Computed values

Crystal & Symmetry & Method & Formation energy per atom [eV per atom] \\
\hline
TlMnGe$_2$O$_6$ & #15 & PBE+U & -1.87 \\